First-principles data

According to r2SCAN, monoclinic Ba2CaNbO6 (C2/m) has a formation energy of -3.03 eV/atom.